Computed values

Calculations on a (001)-oriented film of CuNi (t ≈ 12 Å, outermost Cu atoms replaced with Mn) with PBEsol+DMFT yield a largest paramagnetic-state d-shell local moment at long times of 3.900 μB and a largest instantaneous d-shell moment m_inst of 3.987 μB.
With r2SCAN, we obtain for a neutral Ba vacancy (14-fold site) in Ba4Ag2O in P21/m (28-atom cell, from the pure elements) a formation energy E_f of 1.74 eV.
With PBEsol, we obtain for Ag4Hg2SSe7Sn2 in Pm a cell volume per atom of 26.9 Å3/atom.
Calculations on a Hg substitutional on Na (Hg_{Na}) in Ag3HfNaS4 in P-43m (1 out of 4) with r2SCAN yield a length of lattice vector a of 6.112 Å, a mean distance between the dopant and its 4 nearest neighbours of 2.902 Å and a ΔV/V (per-atom volumes) of 0.254 %.